r2SCAN+rVV10 run on Cs2 F4 O1 Ti1 (#33) finished: ΔH_f = -3.41 eV per atom